With HSE06-D3(BJ)//r²SCAN+rVV10, we obtain for the reaction Al(SCH3)2* + F* → AlF(SCH3)2(g) at the added Al atom (originally bonded to 5 F) on α-AlF3(01-12) with one extra AlF3 formula unit (lateral cell area of 1.92 nm²) (remark: not checked against measurements) a desorption energy of the etch product of 3.72 eV.
Calculations on the reaction O-H* + Hf(NO3)4 → O-Hf(NO3)3* + HNO3 on hydroxylated (-111) surface of monoclinic ZrO2, with 4.5 bridging OH groups per nm² (in-plane cell area 1.33 nm², pressure of the gas 10 Pa) with transition-state theory on r²SCAN+rVV10 (remark: this method missed its lab check on sticking probabilities; a higher saddle may lie on the way; a lower path may exist; includes a rearrangement of the surface; the adsorbed molecule has a nearly broken bond; the saddle may be that of another motion) yield a Arrhenius activation energy of the reaction from the adsorbed state (250 °C) of 1.69 eV, a log10 of the prefactor of the reaction from the adsorbed state in s⁻¹ (250 °C) of 13.2 and a log10 of the rate constant of the reaction from the adsorbed state in s⁻¹ (250 °C) of -3.0.